First-principles data

the gas-phase ligand exchange Ga(C2H5)3 + BH3 → GaH(C2H5)2 + BH2CH2CH3 was studied in ωB97M-V//ωB97X-D3(BJ) (remark: not checked against measurements), where its enthalpy change from reactants to products at 298 K equals -31.1 kJ/mol, its Gibbs free energy of the products relative to the reactants at 100 °C and 1 bar equals -45.9 kJ/mol, its Gibbs free energy of the products relative to the reactants at 200 °C and 1 bar equals -50.5 kJ/mol, its Gibbs free energy of the products relative to the reactants at 300 °C and 1 bar equals -55.2 kJ/mol and its Gibbs free energy of the products relative to the reactants at 400 °C and 1 bar equals -60.0 kJ/mol.
the TaO⁺ + H + 2e⁻ channel in electron ionization of gaseous Ta(O)H was studied in CCSD(T)//ωB97X-D3(BJ) (remark: not checked against measurements; a ground state's spin is unsure), where its E_th (thermochemical, 0 K) equals 10.36 eV.
a C dangling bond (three Si back bonds) near the interface of SiO2 with the polar faces of 4H-SiC (0.8 Å into the 4H-SiC from interface 2, the C face, (000-1), of 4H-SiC against SiO2, total charge 0, reaction: C-H + H2O → C-OH + H2) was studied in RPBE (remark: one path at one site in one model; not checked against measurements), where its reactant-state energy measured from the neutral passivated site and a gas-phase H2O molecule at infinite separation equals 1.83 eV, its E_TS − [E(neutral passivated site) + E(H2O, gas)] equals 5.66 eV and its FS energy vs. lone neutral passivated center and H2O(g) equals 3.94 eV.
Within RPBE on rescaled r2SCAN cells, amorphous Cu60Zr40 (without spin) (remark: not checked against measurements; a learned potential made the glass) is found to have a volumetric mass density of 7.30 g/cm^3.
Within r2SCAN-D4//ωB97X-D3(BJ), the O-loss channel forming W(NH2)2⁻ in DEA to gaseous WO(NH2)2 (remark: not checked against measurements) is found to have an E_th (thermochemical, 0 K) of 7.64 eV.
An In atom (neighbours O at 2.11, 2.13, 2.16 and 2.22 Å; H at 1.83 Å; nearest metal In at 3.19 Å; 1.83 Å from the defect) at interstitial H (charge -1; as H on metal; nearest metals In at 1.8 Å, In at 2.2 Å, In at 2.8 Å, In at 3.4 Å and In at 3.5 Å) in amorphous-phase In2O3 was studied in r2SCAN ΔSCF (remark: not checked against measurements; a learned potential made the glass; usually not the lowest form at this charge; without the cell's charged background, about 0.2 eV higher per unit of positive charge), where its In 3d chemical shift in binding energy, referenced to the average of all In sites in the defect-free film equals -0.05 eV.
gaseous CClBrI2 (name: bromochlorodiiodomethane) was studied in B2GP-PLYP-D3(BJ)//ωB97X-D3(BJ), where its ionization energy without geometry relaxation equals 9.19 eV.
Within DFT (r2SCAN), Au on Si's site next to C on Si's site in diamond cubic Si in Fd-3m (net spin 1 μB at charge 0 and 2 μB at charge -1) (remark: the spin is unsure; such energies were too low in their lab check) is found to have a vertical emission energy for radiative electron capture at charge state 0 of 0.26 eV, a vertical photoionisation energy for electron release from charge state -1 of 0.41 eV, a vertical PL energy, valence band hole captured by the defect at q = -1 of 0.37 eV and a vertical photoionization energy for hole emission from charge state 0 of 0.51 eV.
gaseous InF3(NMe3) was studied in PBE0-D3(BJ), where its total dipole moment equals 6.34 D, its energy of the highest occupied molecular orbital equals -9.04 eV, its calculated ΔE_HOMO-LUMO equals 7.44 eV, its zero-point vibrational energy (ZPVE) equals 337.8 kJ/mol, its standard absolute molar entropy, 298 K equals 439 J/(mol K) and its wavenumber of the strongest IR-active mode in the harmonic approximation equals 589 cm⁻¹.
Within DFT (r2SCAN), Mo at the (20-21)[1-210] symmetric tilt grain boundary in hcp Ru (most stable site, one solute atom per 0.72 nm²) is found to have a shortest Mo-Ru distance from the solute of 2.66 Å, a q_Bader of the Mo solute of 0.84 e and a site volume of the Mo solute from Voronoi tessellation of 14.8 Å3.
Within LAK on r2SCAN geometries, an O atom (bonded to 3 In and 1 Zn; 2.60 Å from the defect) at interstitial H (charge +1; as a hydroxyl; nearest metals Ga at 2.3 Å, Zn at 2.7 Å, In at 2.7 Å, Ga at 2.9 Å and In at 2.9 Å) in amorphous phase of In-Ga-Zn-O with 1:3:2 cation stoichiometry (remark: such values missed their lab check; a learned potential made the glass; the sign means little, as η is near 1) is found to have a ¹⁷O QCC (C_Q) of -1.77 MHz.
Within transition-state theory on optB88-vdW//r2SCAN+rVV10, ethanethiol adsorbed on amorphous SiO2 with 4.1 OH per nm² (1.45 nm² cell) (remark: not checked against measurements; one patch of a glass that a learned potential made; the slab has a lower form) is found to have an Arrhenius activation energy for molecular desorption (250 °C) of 0.85 eV, a log10 of the rate constant for non-dissociative desorption in s⁻¹ at 150 °C of 5.9, a log10 of the rate constant for non-dissociative desorption in s⁻¹ at 250 °C of 7.9, a log10 of the rate constant for non-dissociative desorption in s⁻¹ at 350 °C of 9.2 and a log10 of the rate constant for non-dissociative desorption in s⁻¹ at 450 °C of 10.1.
Within r2SCAN+rVV10, one titanium atom on an unsupported 1T-phase PtS2 monolayer with one sulfur vacancy on the upper side (transition-state structure for through-plane migration across the sheet) (remark: the spin state depends on the k-mesh; the top is a crossing of two electronic states) is found to have a local magnetic moment on the Ti atom from Hirshfeld partitioning of 1.22 Bohr magnetons and a total magnetic moment of 4 Bohr magnetons.
Within DFT (PBEsol), the polar Pca2₁ phase of ZrO2 with 3.12 cat.% Ba and compensating vacancies on 1.56% of O sites (mechanically free, single Zr31BaO63 SQS, monodomain, long axis as 1, polarization as 3, sign of P taken from the fluorite reference) (remark: not checked against measurements) is found to have a piezoelectric modulus d33 of -2.5 pm/V, a piezoelectric modulus d31 of -2.1 pm/V, a piezoelectric modulus d32 of -4.1 pm/V, a piezoelectric modulus d15 of -3.4 pm/V, a piezoelectric modulus d24 of 8.7 pm/V and a film piezoelectric modulus d33,f under substrate clamping, along c of -4.49 pm/V.
Within transition-state theory on r2SCAN+rVV10, the reaction [C4H9S]* + Ru(tmm)(CO)3 → [C4H9S]Ru(tmm)(CO)2* + CO (Ru(tmm)(CO)3 = tricarbonyl(trimethylenemethane)ruthenium) at a full inhibitor layer of butanethiol (bound by BuSH + OH* → C4H9S* + H2O; 2.7 per nm²), less one molecule per cell, on amorphous TiO2 film surface with an areal OH density of 4.1/nm² (1.46 nm² surface unit cell, gas-phase pressure of 10 Pa) (remark: not checked against measurements; from a constrained structure, not a true saddle; one patch of a glass that a learned potential made; with estimated vibrations) is found to have an Arrhenius activation energy of the reaction from the adsorbed state at 250 °C of 0.90 eV, a log10 of the frequency factor for reaction of the adsorbed molecule in s⁻¹ at 250 °C of 13.2, a log10 of the forward rate constant from the adsorbed state (s⁻¹) at 250 °C of 4.5, a log10(k_rev/s⁻¹) at 250 °C of 10.0 and a log10 γ (γ = reaction probability per collision) at 250 °C of -8.3.
Within DFT (r2SCAN), an O atom (bonded to 1 In and 2 Ga; 2.71 Å from the defect) at an O vacancy holding one H (charge +1; as H on metal; the missing O was bonded to 1 In, 2 Ga and 1 Zn; nearest metals Zn at 1.9 Å, In at 2.0 Å, Ga at 2.4 Å, Ga at 2.9 Å and Ga at 3.2 Å) in amorphous phase of In-Ga-Zn-O with 1:2:1 cation stoichiometry (remark: not checked against measurements; a learned potential made the glass; includes a lasting rearrangement of the glass; without the cell's charged background, about 0.2 eV higher per unit of positive charge; with the core hole its sign may differ) is found to have a ΔE_B(O 1s, initial state) with respect to the pristine-film O average of 0.07 eV and an initial-state ΔBE(O 1s) vs. the same atom without the defect of -0.11 eV.